DFT results

Task: estimate the binary-encounter-Bethe (BEB) theory on Hartree-Fock orbitals with an ωB97M-V threshold result for gaseous SiH(NHMe) (name: hydrido(methylamido)silicon) (remark: not checked against measurements).
Answer: ⟨σ_ion v⟩ for Maxwellian electrons at kT_e = 2 eV 5.1e-16 m³/s, ⟨σ_ion v⟩ for Maxwellian electrons at kT_e = 3 eV 3.2e-15 m³/s, ⟨σ_ion v⟩ for Maxwellian electrons at kT_e = 5 eV 1.7e-14 m³/s and ⟨σ_ion v⟩ for Maxwellian electrons at kT_e = 10 eV 7.3e-14 m³/s